Formula; System; Functional; Remark; Result
α-Al2O3 (surface orientation (0001), no adsorbates); ordered monolayer of the sulfonic acid C6H6O3S (R-SO3H → RSO3* + H*, R = phenyl, H* on a surface anion), surface density 3.41 molecules per nm², 2 in each cell; rev-vdW-DF2; "this kind of calculation missed its lab check; such changes were mostly too negative"; work function shift ΔΦ on coating (vacuum-level step, excluding band bending) -0.59 eV
adsorbate-free W(110) surface; ordered monolayer of the phosphonic acid C10H6F17O3P (R-PO(OH)2 → RPO3* + H2, R = 1H,1H,2H,2H-perfluorodecyl), surface density 2.83 molecules per nm², 1 in each cell; BEEF-vdW on rev-vdW-DF2 geometries; "this kind of calculation missed its lab check; such changes were mostly too negative"; work function shift ΔΦ on coating -0.62 eV
adsorbate-free Cu(100) surface; ordered monolayer of the thiol C12H10S (R-SH → RS* + ½ H2, R = biphenyl-4-yl), surface density 5.26 molecules per nm², 2 in each cell; rev-vdW-DF2; "this kind of calculation missed its lab check; without the metal adatoms that real thiolates bind; such changes were mostly too negative"; work function shift ΔΦ on coating -1.63 eV
clean monoclinic ZrO2(-111); ordered monolayer of the amine C18H39N (R-NH2 → RNH2*, R = octadecyl), surface density 4.51 molecules per nm², 2 in each cell; rev-vdW-DF2; "this kind of calculation missed its lab check; such changes were mostly too negative"; work function shift ΔΦ on coating (vacuum-level step, excluding band bending) -2.45 eV
clean monoclinic HfO2(-111); ordered monolayer of the carboxylic acid C12H24O3 (R-COOH → RCOO* + H*, R = 11-hydroxyundecyl, H* on a surface anion), surface density 4.58 molecules per nm², 2 in each cell; BEEF-vdW on rev-vdW-DF2 geometries; "this kind of calculation missed its lab check; such changes were mostly too negative"; work function shift ΔΦ on coating (vacuum-level step, excluding band bending) -0.40 eV
bare anatase TiO2(101); ordered monolayer of the sulfonic acid C6H6O3S (R-SO3H → RSO3* + H*, R = phenyl, H* on a surface anion), 5.17 molecules per nm², 2 per cell; rev-vdW-DF2; "this kind of calculation missed its lab check; such changes were mostly too negative"; work function shift ΔΦ on coating (vacuum-level step, excluding band bending) -1.35 eV
bare monoclinic WO3(001); ordered monolayer of the sulfonic acid C4H10O3S (R-SO3H → RSO3* + H*, R = butyl, H* on a surface anion), 1.84 molecules per nm², 1 per cell; BEEF-vdW on rev-vdW-DF2 geometries; "this kind of calculation missed its lab check; such changes were mostly too negative; protons moved, so the layer isn't quite the equation's product"; work function shift ΔΦ on coating (vacuum-level step, excluding band bending) -0.86 eV
adsorbate-free Au(111) surface; ordered monolayer of the thiol C4H10S (R-SH → RS* + ½ H2, R = butyl), surface density 5.49 molecules per nm², 2 in each cell; rev-vdW-DF2; "this kind of calculation missed its lab check; without the metal adatoms that real thiolates bind; such changes were mostly too negative; without the herringbone reconstruction"; work function shift ΔΦ on coating -1.15 eV
α-quartz SiO2(0001) with 9.7 geminal silanols per nm²; ordered monolayer of the silanetriol C12H25F3O3Si (O-H* + R-Si(OH)3 → O-Si(OH)2R* + H2O, R = 12,12,12-trifluorododecyl), 3.25 molecules per nm², 2 per cell; optB88-vdW on rev-vdW-DF2 geometries; "this kind of calculation missed its lab check; such changes were mostly too negative; the silanes aren't cross-linked"; work function shift ΔΦ on coating (vacuum-level step, excluding band bending) 1.32 eV
uncoated TiN(100) substrate; ordered monolayer of the thiol C11H24OS (R-SH → RS* + ½ H2, R = 11-hydroxyundecyl), surface density 3.2 molecules per nm², 2 in each cell; r2SCAN+rVV10 on rev-vdW-DF2 geometries; "this kind of calculation missed its lab check; such changes were mostly too negative"; work function shift ΔΦ on coating 1.18 eV
uncoated Cu2O(111) substrate; ordered monolayer of the carboxylic acid C11H5F17O2 (R-COOH → RCOO* + H*, R = 1H,1H,2H,2H-perfluorodecyl, H* on a surface anion), surface density 3.23 molecules per nm², 1 in each cell; r2SCAN+rVV10 on rev-vdW-DF2 geometries; "this kind of calculation missed its lab check; such changes were mostly too negative; a non-stoichiometric surface may be more stable; includes a rearrangement of the surface"; work function shift ΔΦ on coating (vacuum-level step, excluding band bending) 0.51 eV
adsorbate-free Ru(0001) surface; ordered monolayer of the thiol C12H23F3S (R-SH → RS* + ½ H2, R = 12,12,12-trifluorododecyl), surface density 4.54 molecules per nm², 2 in each cell; rev-vdW-DF2; "this kind of calculation missed its lab check; such changes were mostly too negative"; work function shift ΔΦ on coating 0.20 eV
bare Mo(110); ordered monolayer of the phosphonic acid C11H25O4P (R-PO(OH)2 → RPO3H* + ½ H2, R = 11-hydroxyundecyl), 4.77 molecules per nm², 1 per cell; BEEF-vdW on rev-vdW-DF2 geometries; "this kind of calculation missed its lab check; such changes were mostly too negative"; work function shift ΔΦ on coating -2.14 eV
adsorbate-free Co(0001) surface; ordered monolayer of the carboxylic acid C5H10O2 (R-COOH → RCOO* + ½ H2, R = butyl), surface density 5.44 molecules per nm², 2 in each cell; r2SCAN+rVV10 on rev-vdW-DF2 geometries; "this kind of calculation missed its lab check; such changes were mostly too negative"; work function shift ΔΦ on coating -1.60 eV